{"compound": "ScCuS2", "space_group": "P3m1", "method": "GGA-PBE", "reciprocal of the direction-averaged inverse hole effective mass [m0]": 0.493}
{"compound": "Sc2Se2Te", "system": "freestanding sheet, +1.2% equibiaxial in-plane strain", "method": "DFT-LDA", "reciprocal of the direction-averaged inverse hole effective mass [m0]": 0.175}
{"compound": "Sr2HfSnO6", "space_group": "I4/m", "system": "uniaxially strained by -1% along [110]", "method": "GGA-PBE", "remark": "doubtful", "reciprocal of the direction-averaged inverse hole effective mass [m0]": 2.156}
{"compound": "Ba2ScNbO6", "space_group": "P4/mmm", "system": "uniaxially strained by +3% along [110]", "method": "r²SCAN", "remark": "doubtful: two programs disagree under PBEsol", "reciprocal of the direction-averaged inverse hole effective mass [m0]": 1.672}
{"compound": "Al2B3N3P2", "space_group": "Cm", "system": "10 GPa", "method": "DFT-LDA", "reciprocal of the direction-averaged inverse hole effective mass [m0]": 0.450}
{"compound": "marcasite FeS2", "space_group": "Pnnm", "method": "DFT-LDA", "remark": "doubtful", "reciprocal of the direction-averaged inverse hole effective mass [m0]": 0.751}
{"compound": "Sc3InGaN5", "space_group": "Cm", "method": "r²SCAN", "reciprocal of the direction-averaged inverse hole effective mass [m0]": 0.528}
{"compound": "ScGaGeSiO7", "space_group": "P1", "system": "-3% biaxial strain in the (001) plane", "method": "GGA-PBEsol", "reciprocal of the direction-averaged inverse hole effective mass [m0]": 1.503, "strain-induced change in total energy [meV atom⁻¹]": 15.44, "⟨σ_∥⟩ (tension positive) [GPa]": -7.434}
{"compound": "rutile SnO2", "space_group": "P42/mnm", "method": "GGA-PBE", "reciprocal of the direction-averaged inverse hole effective mass [m0]": 1.460}
{"compound": "WO3", "space_group": "P-421m", "system": "+2.4% biaxial strain in the (001) plane", "method": "BLYP", "remark": "doubtful", "reciprocal of the direction-averaged inverse hole effective mass [m0]": 1.654}
{"compound": "In3GaP4", "space_group": "P-43m", "method": "PW91", "reciprocal of the direction-averaged inverse hole effective mass [m0]": 0.155}
{"compound": "Mo2Se3Te", "space_group": "Imm2", "system": "+3% biaxial strain in the (010) plane", "method": "DFT-LDA", "remark": "doubtful: the gap is so narrow that the bands may be inverted", "reciprocal of the direction-averaged inverse hole effective mass [m0]": 0.858}
{"compound": "open-framework Si (Si24)", "space_group": "Cmcm", "system": "under biaxial strain of +3% in the (100) plane", "method": "GFN1-xTB (tight binding)", "reciprocal of the direction-averaged inverse hole effective mass [m0]": 0.460, "strain-induced change in total energy [meV atom⁻¹]": 19.02, "⟨σ_∥⟩ (tension positive) [GPa]": 3.988, "experiment": "unstrained Si (phase not stated): hole mass 0.16 m_e (smallest effective mass)"}
{"compound": "CdHfSi2O7", "space_group": "C2", "method": "GGA-PBE", "reciprocal of the direction-averaged inverse hole effective mass [m0]": 2.234}
{"compound": "KBiSn2O6", "space_group": "Amm2", "system": "+2% uniaxial strain along [010]", "method": "DFT-LDA", "reciprocal of the direction-averaged inverse hole effective mass [m0]": 1.614}
{"compound": "CuSbS2", "space_group": "Pnma", "system": "+5.4% shear strain between [100] and [001]", "method": "GGA-PBEsol", "reciprocal of the direction-averaged inverse hole effective mass [m0]": 0.973, "strain-induced change in total energy [meV atom⁻¹]": 5.018, "shear stress [GPa]": 1.482}